Calculations on GaIn3As2Sb2 (#6) with r2SCAN+rVV10 yield an average As-site bond length (4 nearest neighbors) of 2.614 Å.